With r2SCAN+rVV10, we obtain for the (110) surface of BeGeSb2 (I-42d) (ending in Sb over BeGe) a work function of 4.79 eV. Calculations on B2 NiIn(1 1 0) surface (terminated by NiIn over NiIn) with DFT-r2SCAN yield a work function of 4.55 eV.